- Au$_{6}$Ag$_{5}$In, thin film exposing the (001) face, about 12 Å thick ({110} on the underlying tetragonal axes), with Cu for the outermost Au: HSE06 (remark: doubtful) density of states N(E) averaged over approximately E$_{F}$ ± 0.2 eV 0.248 states/eV per atom
- hexagonal MgCeCu$_{2}$ (P6$_{3}$/mmc, No. 194), (10-10)-oriented surface, 3.9 Å film: PBEsol density of states N(E) averaged over approximately E$_{F}$ ± 0.2 eV 6.864 states/eV per atom
- tetragonal ZrIn$_{2}$ (I4$_{1}$/amd, No. 141), (001)-oriented surface, 20.3 Å film: HSE06 density of states N(E) averaged over approximately E$_{F}$ ± 0.2 eV 0.304 states/eV per atom
- tetragonal LaPd$_{4}$Sn$_{2}$ (P4$_{2}$/mnm, No. 136), (001)-oriented surface, 6.3 Å film: HSE06 density of states N(E) averaged over approximately E$_{F}$ ± 0.2 eV 0.630 states/eV per atom
- tetragonal NbNi$_{2}$ (I4/mmm, No. 139), (001)-oriented surface, 3.9 Å film: r²SCAN density of states N(E) averaged over approximately E$_{F}$ ± 0.2 eV 1.347 states/eV per atom
- Cu5In (Cmmm), (100) surface, 3.8 Å film: r²SCAN (remark: doubtful) density of states N(E) averaged over approximately E$_{F}$ ± 0.2 eV 0.293 states/eV per atom
- Mo8Ru (I4/mmm), (110) surface, 6.6 Å film: HISS density of states N(E) averaged over approximately E$_{F}$ ± 0.2 eV 0.698 states/eV per atom
- HfZrBi (Pnma), (010) surface, 7.8 Å film: HISS+SOC density of states N(E) averaged over approximately E$_{F}$ ± 0.2 eV 0.755 states/eV per atom
- NbPd2 (I4/mmm): r2SCAN+rVV10 density of states N(E) averaged over approximately E$_{F}$ ± 0.2 eV 0.615 states/eV per atom, avg. Fermi velocity v$_{F}$ 3.676 10⁵ m/s
- MoCr, (010) film, about 11 Å thick ({110} on the underlying cubic axes), with Ta for the outermost Cr: LDA (VWN) density of states N(E) averaged over approximately E$_{F}$ ± 0.2 eV 0.873 states/eV per atom
- monoclinic CrPd$_{2}$Au$_{6}$ (C2/m, No. 12), (010)-oriented surface, 7.9 Å film: WC (remark: not the ground state) density of states N(E) averaged over approximately E$_{F}$ ± 0.2 eV 0.432 states/eV per atom, degree of spin polarisation around E$_{F}$ 32.49 %, maximum local spin moment 4.247 μ_B
- Ba$_{3}$Au$_{4}$, thin film exposing the (010) face, about 12 Å thick, with Ni for the outermost Au: r²SCAN density of states N(E) averaged over approximately E$_{F}$ ± 0.2 eV 0.580 states/eV per atom, degree of spin polarisation around E$_{F}$ -2.27 %, maximum local spin moment 0.511 μ_B